Computed values

gaseous GeMe2(OMe), name: methoxodimethylgermanium by ωB97X-D3(BJ) → Hirshfeld spin pop. per CH3 ligand (max) 0.11, Hirshfeld spin population on the methoxy ligand 0.11
gaseous BMe3(NMe3)⁺, doublet, cation of: trimethyl(trimethylamine)boron by ωB97X-D3(BJ) → Hirshfeld spin pop. per CH3 ligand (max) 0.69, Hirshfeld spin population on the trimethylamine ligand 0.03